α-cristobalite SiO2(101) with 4.9 single silanols per nm², band of the O-H stretch of weakly hydrogen-bonded OH bonded to Si (the higher in wavenumber of 2 such; 2 modes per cell) at the reacting site before the step O-SiMe3* + ZrCl4 → O-ZrCl3* + SiMe3Cl (earlier: SiMe3(NMe2) binds at O-H and loses NMe2 as HNMe2), 1.6 nm² cell / PBEsol (remark: not checked against measurements) / IIR per cell (E ⊥ surface) 0.4 km/mol